Simulation summary

- TaNbMoP3 (Amm2), (010) surface, 6.5 Å film: r2SCAN+SOC (remark: doubtful: it includes the strain energy of another functional's geometry) surface formation energy 2.4 J m-2
- Ba4Ga (I4/m): PET-MAD-S 1.6 (machine-learned potential) formation energy from the elements -0.2 eV atom⁻¹
- Mg2CdY3PtCu2 (Amm2): DFT-PBEsol cell volume per atom 21 Å^3/atom
- Mo3VS5Se3 (P3m1), neutral vanadium on the Mo site (site 2 of 3), 36-atom supercell: PBEsol+DMFT largest screened d-shell local moment in the paramagnetic phase 0.513 μB, maximum instantaneous local moment of a d shell 1.841 μB
- Sr2Ca3Pd2 (P-1): WC density of states within about 0.4 eV of the Fermi energy 0.572 states/eV per atom
- YTaN2O (Pmc21): DFT-r2SCAN bulk modulus B_0 183 GPa
- BaZrN2, film with its surfaces parallel to the (100) planes, t ≈ 10 Å, outermost Ba atoms replaced with Pb: sX-LDA calculated minimum direct band gap 1.911 eV
- CaBi2O4 (R-3m): DFT (LDA) cell volume per atom 18 Å^3/atom
- SrGeO3 (Pm-3m), Ta_Sr defect, 1 of 8 replaced: r2SCAN+SOC (remark: doubtful: it includes the strain energy of another functional's geometry) ΔE_sub 3.9 eV
- Te2Se (P63mc): r2SCAN+D4 (remark: doubtful) hole eff. mass (directional harmonic avg.) 0.301 mₑ
- Ag3VS3Se (R3m): DFT-r2SCAN hole eff. mass (directional harmonic avg.) 0.712 mₑ, median energy of optical transitions 4.025 eV
- AgHg2InSe3S (Cm): mBEEF (remark: doubtful: so small a gap may close between the k-points) calculated bandgap energy 0.0 eV
- CoCl3 (R-3), 2D sheet, layer count 2: DFT (LDA) ionization potential (IP) 6.6 eV
- chalcopyrite AgInS2, Ir_Ag defect, 1 of 8 replaced: r2SCAN+rVV10 (remark: doubtful: the moment doesn't fit the electron count, so bands are partly filled on this k-mesh) total spin moment per cell 1.258 μB, highest spin moment of any atom 0.650 μB
- Li2RaGeTe4 (I-42m): PET-MAD-S 1.6 (machine-learned potential) formation energy from the elements -1.0 eV atom⁻¹
- MnTi2S4 (C2/m): PET-OMat-S (machine-learned potential) lowest q = 0 optical phonon frequency ν_opt (minus sign if imaginary) 126.6 cm-1
- Li2MgCoF6 (R3): DFT-r2SCAN G_Hill 42.09 GPa, Hill-averaged Young's modulus 107.8 GPa, elastic stiffness c11 138.8 GPa, elastic stiffness c12 55.87 GPa, elastic stiffness c13 53.94 GPa, elastic stiffness c33 132.5 GPa
- CaEuGeAs2 (Cm): DFT-PBEsol cell volume per atom 24 Å^3/atom
- LaSc2Rh9(100) surface (C2/m), t_film = 4.2 Å: PET-OMAD-S (machine-learned potential) surface formation energy 1.8 J m-2
- Ta4CoP(101) surface (P4/mcc), t_film = 7.7 Å: SevenNet-l3i5 (machine-learned potential) surface formation energy 2.2 J m-2
- Sc5RhGa4 (P4/mmm), (101) surface, 12.9 Å film: PET-OMat-S (machine-learned potential) surface formation energy 1.3 J m-2
- Na4FeO3 (Cc): DFT-r2SCAN highest spin moment of any atom 3.477 μB
- SrMgPdGe2(100) surface (I-4m2), t_film = 8.6 Å: SCAN+rVV10 (remark: doubtful) density of states within about 0.2 eV of the Fermi energy 0.459 states/eV per atom
- MgRh2Zn3Si2 (P3m1): HSE12s density of states within about 0.4 eV of the Fermi energy 0.169 states/eV per atom